Computed values

When the ruthenium niobium oxide RuNbO₄ [Cmmm, No. 65] is calculated with LDA (VWN), the density of states within about 0.2 eV of the Fermi level is 0.658 states/eV per atom, the spin polarisation near the Fermi level is -37.37 % and the largest spin moment on one atom is 0.566 μB.
When PtGe [F-43m] (on the lattice of SnGe) is calculated with r²SCAN, the density of states within about 0.2 eV of the Fermi level is 0.556 states/eV per atom and the mean Fermi velocity is 7.192 10⁵ m/s.
When TiTaSi2 [Pmmm] is calculated with WC, the density of states within about 0.2 eV of the Fermi level is 0.526 states/eV per atom and the mean Fermi velocity is 5.382 10⁵ m/s.
We ran GGA-PBEsol on FeCoPt2 [P4/mmm] and found that its density of states within about 0.2 eV of the Fermi level is 0.937 states/eV per atom, its mean Fermi velocity is 3.576 10⁵ m/s, its spin polarisation near the Fermi level is -56.54 %, its largest spin moment on one atom is 2.899 μB and its energy relative to the Cmmm structure is 3.47 meV/atom.
When La (lanthanum) [Im3̄m, No. 229] is calculated with GGA-PBE, the density of states within about 0.2 eV of the Fermi level is 2.946 states/eV per atom and the mean Fermi velocity is 2.827 10⁵ m/s.
We ran WC on the Pt-Ni-Co compound PtNiCo₂ [C2/m, No. 12] and found that its density of states within about 0.2 eV of the Fermi level is 1.045 states/eV per atom, its mean Fermi velocity is 3.000 10⁵ m/s, its spin polarisation near the Fermi level is -66.47 % and its largest spin moment on one atom is 1.784 μB.
When ordered Hf₀.₅Ti₀.₅N [P6̄m2, No. 187] (on the lattice of HfZrN2) is calculated with r²SCAN, the density of states within about 0.2 eV of the Fermi level is 0.317 states/eV per atom.
We ran GGA-PBEsol on the vanadium niobium selenide VNbSe₄ [Cmmm, No. 65] (+2% biaxial strain in the (001) plane) and found that its density of states within about 0.2 eV of the Fermi level is 0.748 states/eV per atom, its spin polarisation near the Fermi level is 16.83 %, its largest spin moment on one atom is 0.574 μB, its energy relative to the unstrained cell is 9.257 meV/atom and its mean in-plane stress, positive in tension is 3.411 GPa.
We ran LDA (VWN) on ZrS (zirconium monosulfide) [P4/nmm, No. 129] and found that its density of states within about 0.2 eV of the Fermi level is 0.653 states/eV per atom and its mean Fermi velocity is 4.989 10⁵ m/s.
When bcc vanadium is calculated with WC, the density of states within about 0.2 eV of the Fermi level is 1.718 states/eV per atom and the mean Fermi velocity is 4.088 10⁵ m/s.
When the barium nickel sulfide BaNiS₂ [P4/nmm, No. 129] (+1% uniaxial strain along [110]) is calculated with GGA-PBEsol, the density of states within about 0.2 eV of the Fermi level is 0.501 states/eV per atom, the energy relative to the unstrained cell is 0.847 meV/atom and the uniaxial stress, positive in tension is 1.409 GPa.
We ran r²SCAN on NbSnS3Se [P3m1] and found that its density of states within about 0.2 eV of the Fermi level is 0.366 states/eV per atom.
When the vanadium boride V₃B₄ [Immm, No. 71] (-1.6% biaxial strain in the (001) plane) is calculated with GGA-PBEsol, the density of states within about 0.2 eV of the Fermi level is 0.393 states/eV per atom, the energy relative to the unstrained cell is 9.825 meV/atom and the mean in-plane stress, positive in tension is -11.77 GPa.
We ran LDA on the titanium iridium silicide Ti₃IrSi₄ [Pm, No. 6] and found that its density of states within about 0.2 eV of the Fermi level is 0.556 states/eV per atom.
When Ti2SiGe [P-6m2] is calculated with r²SCAN (remark: doubtful), the density of states within about 0.2 eV of the Fermi level is 0.351 states/eV per atom.
When the Ru-Ni-Cu-Al compound Ru₂Ni₂CuAl₅ [P2/m, No. 10] (+2.4% uniaxial strain along [001]) is calculated with revTPSS, the density of states within about 0.2 eV of the Fermi level is 0.330 states/eV per atom.
When LuTiSeO₆ [P312, No. 149] (on the lattice of LuTiSO6) is calculated with r²SCAN, the density of states within about 0.2 eV of the Fermi level is 0.479 states/eV per atom.
We ran GGA-PBE on simple cubic tin (remark: doubtful) and found that its density of states within about 0.2 eV of the Fermi level is 0.597 states/eV per atom.
When the Co-Au compound CoAu₃ [Pm3̄m, No. 221] is calculated with r²SCAN (remark: not the ground state), the density of states within about 0.2 eV of the Fermi level is 0.378 states/eV per atom, the mean Fermi velocity is 7.560 10⁵ m/s, the spin polarisation near the Fermi level is -15.90 % and the largest spin moment on one atom is 2.005 μB.
When the palladium magnesium nickel oxide Pd₂MgNiO₄ [C2/m, No. 12] is calculated with r²SCAN, the density of states within about 0.2 eV of the Fermi level is 0.256 states/eV per atom, the spin polarisation near the Fermi level is 58.11 % and the largest spin moment on one atom is 0.445 μB.
We ran vdW-DF2 on TcN [Pm-3m] and found that its density of states within about 0.2 eV of the Fermi level is 0.745 states/eV per atom and its energy relative to the NiAs type structure is -174.4 meV/atom.
We ran GGA-PBE on the iridium platinum silicide IrPtSi₂ [Pmn2₁, No. 31] and found that its density of states within about 0.2 eV of the Fermi level is 0.135 states/eV per atom.
When TiHfCN [P4/mmm] (+1% biaxial strain in the (001) plane) is calculated with optB88-vdW, the density of states within about 0.2 eV of the Fermi level is 0.297 states/eV per atom, the mean Fermi velocity is 6.591 10⁵ m/s, the energy relative to the unstrained cell is 4.424 meV/atom and the mean in-plane stress, positive in tension is 6.216 GPa.
We ran rev-vdW-DF2 on PbSi₄C₂Ge₃ [R3m, No. 160] (-2.4% biaxial strain in the (0001) plane) and found that its density of states within about 0.2 eV of the Fermi level is 0.301 states/eV per atom, its energy relative to the unstrained cell is 12.59 meV/atom and its mean in-plane stress, positive in tension is -4.407 GPa.
We ran GGA-PBE on beta-titanium and found that its density of states within about 0.2 eV of the Fermi level is 2.325 states/eV per atom and its mean Fermi velocity is 2.924 10⁵ m/s.
When the Mo-Co compound MoCo₃ [Pm3̄m, No. 221] is calculated with GGA-PBEsol, the density of states within about 0.2 eV of the Fermi level is 0.856 states/eV per atom, the mean Fermi velocity is 2.391 10⁵ m/s, the spin polarisation near the Fermi level is -4.09 % and the largest spin moment on one atom is 0.204 μB.
We ran PBE+D3(BJ) on the Au-Ag-In compound AuAg₂In [Fm3̄m, No. 225] and found that its density of states within about 0.2 eV of the Fermi level is 0.280 states/eV per atom and its mean Fermi velocity is 12.86 10⁵ m/s.
When Hf6NiSb2 [P-62m] (-0.5% biaxial strain in the (0001) plane) is calculated with GGA-PBE, the density of states within about 0.2 eV of the Fermi level is 0.586 states/eV per atom.
When rock salt neodymium monosulfide is calculated with GGA-PBEsol, the density of states within about 0.2 eV of the Fermi level is 7.204 states/eV per atom, the mean Fermi velocity is 0.380 10⁵ m/s, the spin polarisation near the Fermi level is 96.19 % and the largest spin moment on one atom is 3.429 μB.
We ran GGA-PBEsol on GdGaGe [P-6m2] (remark: doubtful) and found that its density of states within about 0.2 eV of the Fermi level is 0.272 states/eV per atom and its spin polarisation near the Fermi level is -3.77 %.
When ZrTiSiGe [Pm] is calculated with GGA-PBEsol, the density of states within about 0.2 eV of the Fermi level is 0.270 states/eV per atom.
When the lutetium germanide LuGe₂ [Cmmm, No. 65] (+2% biaxial strain in the (100) plane) is calculated with optB86b-vdW, the density of states within about 0.2 eV of the Fermi level is 0.424 states/eV per atom.